Q: What does r²SCAN give for rhombohedral IrLiS2 [R-3m, #166] (remark: without LO-TO splitting)?
A: The highest Γ-point phonon frequency is 342 cm⁻¹.

Task: estimate the r²SCAN result for monoclinic Al3Zn3SbAs2Se3 [Cm, #8].
Answer: orientationally averaged effective hole mass (harmonic average) 0.266 m0 and mixing energy relative to ZnAlAsSe and ZnAlSbSe in the R3m structure 2.178 meV atom⁻¹

Task: estimate the PBEsol result for MgP2 [Pna21].
Answer: minimum optical phonon frequency ω_min at the Γ point (imaginary modes negative) 61.05 cm⁻¹, mean clamped-ion dielectric constant 7.884 and direction-averaged n(0) 2.808

Q: What does PBEsol give for cubic cobalt aluminide [P213, #198] (remark: without LO-TO splitting)?
A: The highest Γ-point phonon frequency is 418 cm⁻¹.